gaseous GeHI3
functional: ωB97X-D3(BJ)
permanent dipole moment: 0.67 D